Calculated properties

Crystal  Space group  Functional  Remark  Calculated energy band gap [eV]  measured
hexagonal Na2Si4O9  P63/m  r2SCAN+rVV10  -  5.0  -
BaB4C2N2  Cmce  HSE06  -  0.9  -
orthorhombic GeO2  Pbca  G0W0 with spin-orbit coupling  -  4.9  GeO2 (rutile, P42/mnm): band gap 4.68 eV
monoclinic Bi3Gd3Ba2TeO13  C2/m  HSE06  -  2.3  -
hexagonal Ti3Mg2O8  P63mc  HSE06  -  4.5  -
cristobalite-type BAsO4  I-4  r2SCAN+rVV10  -  5.5  -
Ba4Ga2HfTeO12  C2/m  DD-r2SCANH with spin-orbit coupling  -  3.8  -
hexagonal NiLuSi  P63/mmc  r²SCAN  -  0.0  -
tetragonal Zn2Ir4KAs2  P4/mmm  r²SCAN  -  0.0  -
orthorhombic TiK2O3  Cmce  HSE06  -  5.7  -
rhombohedral GaSiTe  R-3m  HSE06  -  1.2  -
cubic K2TeSe3  P213  HSE06  -  2.2  -
trigonal Ac2O3  P-3m1  HSE06  -  4.9  -
orthorhombic Al3AgAs2S2  Pmc21  r²SCAN  -  2.1  -
hexagonal RuBiBa2O6  P63/mmc  HSE06  -  0.9  -
rhombohedral Y2Se3  R-3m  an optimally tuned hybrid with spin-orbit coupling  -  3.0  -
monoclinic GaRbH3  P21/c  r2SCANh  -  4.6  -
cubic Mg6As3P  Ia-3  r²SCAN  -  1.8  -
rhombohedral Pr3Si2  R-3  PBEsol  4f levels left out  0.0  -
orthorhombic Al3BC  Ibca  HSE06  -  0.0  -
Pb17BiTi6O36  Pm  HSE06  -  1.4  -
Cu2Ga2W3MoO16  P1  HSEsol  -  1.8  -
monoclinic TiAl4O8  C2/m  HSE06  -  4.2  -
trigonal Th6GdPb4LiCl36  P-3  HSE06  -  5.0  -